With hybrid DFT (HSE06), we obtain for CsInBiH in No. 156 a calculated electronic band gap of 0.42 eV.